Computed values

With DFT-r2SCAN, we obtain for a C–vacancy defect pair (C_B–V_B) in h-BN (experimental lattice parameters, charge state 0, Cs symmetry) a shortest C–N bond length at the defect of 1.302 Å and a total spin magnetic moment of 2 Bohr magnetons.
With PBEsol at r²SCAN's lattice, we obtain for a C dopant on a N site in 2H-AlN (charge state +4, Cs symmetry) a length of the defect's C-N bond of 1.297 Å.